crystal & space group & system & experiment & functional & remark & result \\
\hline
PdF3 & R-3c & +3.6% (10-10) biaxial strain & unstrained PdF3 (PdF3 type, R-3c): a = 5.009, c = 14.118 Å & DFT-r2SCAN & doubtful & cell length c 14.74 Å \\
Au8In2Sb & C2/m & - & - & DFT-r2SCAN & - & formation energy from the elements -0.06 eV/atom \\
Ni9ZnSn2 & P4/mmm & fixed Ni9ZnGa2 cell & - & DFT-PBEsol & - & magnetic moment per atom 0.11 μ_B/atom \\
LuHfNi2Ga4 & Amm2 & - & - & MACE-MPA-0 (machine-learned potential) & without LO-TO splitting & highest phonon wavenumber at q = 0 (without LO–TO splitting) 230 cm-1 \\
MnPd7 & I4/mmm & - & - & DFT-r2SCAN & doubtful & density of electronic states g(E) within roughly 0.4 eV on either side of the Fermi level 1.078 states/eV per atom \\
TaRuP & Pnma & - & - & DFT-r2SCAN & - & a-axis lattice constant 6.306 Å; lattice constant b 3.713 Å; cell length c 7.165 Å; ρ 12.39 g cm⁻³; mean nearest-neighbour distance 2.447 Å \\
InN & - & applied [11-20]–[1-100] shear of +1.5% & unstrained InN (wurtzite, P63mc): band gap = 0.7 eV (298 K, approximate) & DFT-HSE06 & - & calculated VBM–CBM gap 0.70 eV \\
Na2LuScTe4 & P2/m & - & - & DFT-PBEsol & - & aggregate shear-wave velocity VS 1.929 km s⁻¹; Debye temperature derived from elastic moduli 207.6 K \\